First-principles data

Crystal & Symmetry & System & Method & Remark & Result \\
\hline
PbSn$_{4}$S$_{5}$ & I4, no. 79 & (100)-oriented surface, 4.6 Å film & HISS & - & electron affinity 3.91 eV \\
C$_{3}$Se$_{2}$Cl$_{4}$ & P2$_{1}$/m, no. 11 & neutral chlorine monovacancy (site 3 of 3), 36-atom cell, from the pure elements & LDA & doubtful: it includes the strain energy of another functional's geometry & defect formation energy 3.19 eV \\
SnGe$_{4}$Te$_{5}$ & Cm, no. 8 & - & GGA-PBEsol & - & shortest distance between two atoms 2.837 Å \\
CaInGaF$_{6}$ & P312, no. 149 & - & GGA-PBEsol & - & lattice constant a 5.659 Å; lattice constant c 5.606 Å \\
B2 RuAl & Pm-3m & Pb substituting for Ru, 1 in 16 & GGA-PBEsol & - & substitution energy 2.23 eV \\
LiO & P-6m2, no. 187 & (11-20)-oriented surface, 4.7 Å film & HSE06 & - & ionization energy 4.75 eV \\
Sc$_{2}$RhGa$_{3}$ & P6$_{3}$/mmc, no. 194 & (10-10)-oriented surface, 13.6 Å film & r²SCAN & - & density of states within about 0.2 eV of the Fermi level 0.500 states/eV per atom \\
laitakarite (Bi4Se3) & R-3m & Be substituting for Bi (3-fold site), 1 in 16 & LDA & doubtful: it includes the strain energy of another functional's geometry & substitution energy 2.10 eV \\
Ti$_{2}$Co$_{2}$Pd & P4/mbm, no. 127 & (100)-oriented surface, 10.1 Å film & r²SCAN & - & density of states within about 0.2 eV of the Fermi level 0.955 states/eV per atom \\
γ-TeO$_{2}$ & P2$_{1}$2$_{1}$2$_{1}$, no. 19 & gallium incorporated on the tellurium sublattice, 1 in 8 & r²SCAN & - & net spin moment of the cell 1 μB; largest spin moment on one atom 0.161 μB \\
Sc$_{5}$S$_{2}$ & C2/c, no. 15 & (001)-oriented surface, 6.2 Å film & r2SCAN+D3(BJ)-ATM & - & density of states within about 0.2 eV of the Fermi level 1.235 states/eV per atom \\
BaAuBiSe3 & P21/m & (010) surface, 6.4 Å film & HSE06 & doubtful: it includes the strain energy of another functional's geometry & surface energy 0.43 J/m2 \\